Computed values

DFT (PBE) predicts that Li2TaVO6 in R3, #146 (remark: doubtful) has a mean electron effective mass of 2.51 electron masses.